DFT results

We ran r2SCAN+U on monoclinic ThFeI<sub>5</sub>Br in Cc and found that its enthalpy of formation is -1.12 eV atom⁻¹.
When monoclinic KHgAuC<sub>3</sub>N<sub>3</sub> in C2/m is calculated with DFT (PBEsol), the enthalpy of formation is 0.27 eV atom⁻¹.
When orthorhombic BiLiO<sub>2</sub> in Ibam is calculated with DFT (PBE), the enthalpy of formation is -1.48 eV atom⁻¹.
We ran hybrid DFT (HSE06) on monoclinic AlLiSiO<sub>4</sub> in Pc and found that its enthalpy of formation is -2.88 eV atom⁻¹. When AlLiSiO4 (eucryptite) is measured, the formation enthalpy is -3.1315 eV/atom (298 K).